HfTe (11-20) (P-6m2, hexagonal) (11.1 Å film) was studied in r2SCAN+SOC, where its theoretical energy band gap equals 0.00 eV. Ba2RhPdGa (P4/nmm, tetragonal) was studied in HSE06 (remark: doubtful: it includes the strain energy of another functional's geometry), where its ΔHf equals -0.67 eV atom⁻¹. A (101) film of PtGaSi (about 10 Å thick (on the ordered crystal's own axes), with Al for the outermost Ga) was studied in HSE06, where its vacuum work function equals 4.66 eV. Within WC, SrSn2Se3 (10-10) (P-3m1, trigonal) (7.4 Å film) (remark: doubtful: it includes the strain energy of another functional's geometry) is found to have a surface formation energy of 0.51 J m-2. Ca6TaO8 (Fm-3m, cubic) was studied in HSE06, where its near-Fermi-level density of states (DOS, window half-width ≈ 0.4 eV) equals 0.281 states/eV per atom, its GH equals 70.80 GPa, its Young's modulus E in the Hill approximation equals 174.2 GPa, its elastic tensor component C11 equals 198.8 GPa, its elastic tensor component C12 equals 62.00 GPa and its elastic tensor component C44 equals 72.45 GPa. Within HSE06, Y2Hf4C3N3 (P2/m, monoclinic) is found to have a theoretical energy band gap of 0.00 eV. Ba2MgH6 (P-3m1, trigonal) was studied in r2SCAN+D3(BJ), where its ΔHf equals -0.61 eV atom⁻¹. The (001) surface of NaH (Fm-3m) (7.2 Å film) was studied in r2SCAN (remark: doubtful), where its separation of the closest pair of atoms equals 2.375 Å. Within r2SCAN, Li2SiSe3 (Cmc2_1, orthorhombic) is found to have a GH of 14.63 GPa, a Young's modulus E in the Hill approximation of 38.16 GPa, a max. Γ phonon freq. (computed cell) of 475.6 1/cm, a ν_VRH of 0.304, a polycrystalline longitudinal elastic wave velocity vl of 3.950 km/s and a transverse sound velocity vt of the polycrystalline aggregate of 2.095 km/s. Within r2SCAN+D3(BJ), LuScCl4Br2 (C2) is found to have a volume per atom of 28.6 Å³ per atom. The (001) surface of Pt5Ni7 (C2/m) (16.4 Å film) was studied in HSE06 (remark: doubtful: the cells may be in different spin or electronic states, so their differences needn't come from the stated change), where its magnetization M equals 0.75 μB/atom. Within r2SCAN+rVV10, a Mg_Fe center in Cs4Fe2O5 (C2/c, monoclinic) (1 in 8) (remark: not the ground state) is found to have a theoretical largest spacing between adjacent energy levels near the Fermi level of 0.612 eV and a theoretical E_gap (HOMO-LUMO) of 0.535 eV. Ta5Ru6Pt (001) (Immm, orthorhombic) (6.3 Å film) was studied in PBEsol, where its near-Fermi-level density of states (DOS, window half-width ≈ 0.2 eV) equals 0.871 states/eV per atom. A neutral Cu interstitial in In3GaTe2Se2 (Pm) (32-atom cell, from the pure elements) was studied in vdW-DF-C09 (remark: doubtful: it includes the strain energy of another functional's geometry), where its ΔEf equals 1.63 eV. Within PET-MAD-S 1.6 (machine-learned potential), CuPdBiSe3 (010) (P2_12_12_1, orthorhombic) (11.9 Å film) is found to have a surface formation energy of 0.55 J m-2. A Ba_K center (6-fold site) in K4PtP2 (R-3m, rhombohedral) (1 in 16) was studied in PBEsol, where its substitution energy E_sub equals -1.29 eV. Within rSCAN, LiZrAu4 (F-43m) (remark: doubtful: it includes the strain energy of another functional's geometry) is found to have a ΔHf of -0.22 eV atom⁻¹. Within r2SCAN, K2OsRuO6 (R-3m, rhombohedral) (remark: doubtful) is found to have a magnetization M of 0.00 μB/atom. Within HSE06, copper(III) oxide (010) (Fdd2, orthorhombic) (14.9 Å film) is found to have a nearest-neighbor distance averaged over all atoms of 1.785 Å, a height difference between the highest and lowest nuclei in the film of 13.47 Å and a separation of the closest pair of atoms of 1.740 Å. Fe6Co2PdPtNi6 (Fmm2, orthorhombic) was studied in PBEsol, where its near-Fermi-level density of states (DOS, window half-width ≈ 0.4 eV) equals 0.931 states/eV per atom, its spin polarization near the Fermi level equals -41.89 %, its maximum spin magnetic moment on a single atom equals 2.818 μ_B and its formation energy referenced to the Pmm2 phases of Fe3CoPtNi3 and Fe3CoPdNi3 equals -1.545 meV per atom. A H_i⁰ center in Mg2RhIn3 (Pmma, orthorhombic) (24-atom cell) was studied in PBEsol, where its near-Fermi-level density of states (DOS, window half-width ≈ 0.4 eV) equals 0.305 states/eV per atom. Sc2Zn2Sn (P4/mbm, tetragonal) was studied in r2SCAN+SOC, where its near-Fermi-level density of states (DOS, window half-width ≈ 0.4 eV) equals 0.454 states/eV per atom. HfZrSn (100) (P4/nmm, tetragonal) (10.2 Å film) was studied in PBEsol, where its surface formation energy equals 1.94 J m-2. A Hg_In center in Mg2InPN4 (Pmn2_1, orthorhombic) (1 in 8) was studied in r2SCAN, where its substitution energy E_sub equals 3.38 eV. Within r2SCAN, a neutral vanadium antisite on the Mo site (site 2 of 3) in VMo7 (R-3m, rhombohedral) (32-atom cell) is found to have a near-Fermi-level density of states (DOS, window half-width ≈ 0.4 eV) of 0.517 states/eV per atom. Within r2SCAN, YNi4Zn8 (C2/m) is found to have a unit cell dimension a of 9.820 Å, a length of lattice vector b of 8.463 Å and a lattice parameter c of 4.981 Å. AgCu2Al4 (Fmm2, orthorhombic) was studied in TM, where its near-Fermi-level density of states (DOS, window half-width ≈ 0.4 eV) equals 0.361 states/eV per atom. A Pd_Pt center in PtIn6 (P4/mmm, tetragonal) (1 in 4) was studied in PBEsol, where its substitution energy E_sub equals 0.11 eV. A (101) thin film of SrRuGa (about 8 Å thick (on the ordered crystal's own axes), with Ge for the outermost Ga) was studied in PBEsol, where its nearest-neighbor distance averaged over all atoms equals 2.573 Å, its out-of-plane distance between the outermost atoms equals 6.456 Å and its substituent–host nearest-neighbor distance in the film equals 2.410 Å. Within r2SCAN, IrPt8 (110) (I4/mmm, tetragonal) (17.6 Å film) is found to have a vacuum work function of 5.68 eV. Au5Ag4Ge (101) (P4/mmm, tetragonal) (5.7 Å film) was studied in HSE06, where its theoretical energy band gap equals 0.00 eV. Within TM, Sn5Se6 (010) (C2/m, monoclinic) (18.4 Å film) (remark: doubtful: it includes the strain energy of another functional's geometry) is found to have a surface formation energy of 0.49 J m-2.